Crystal	Symmetry	Case	Functional	Remark	Energy relative to the I41md ordering [meV per atom]
WSiO4	I41md	Imm2 order	vdW-DF	doubtful: it includes the strain energy of another functional's geometry	-0.110
GeSnC	Imma	-	HSE06	doubtful: it includes the strain energy of another functional's geometry	-197.2
IrAlO4	Pmmn	-	vdW-DF	doubtful: it includes the strain energy of another functional's geometry	4.478
ZrSnO4	Pmmm	-	MACE-MPA-0+D3(BJ) (machine-learned potential)	-	-41.07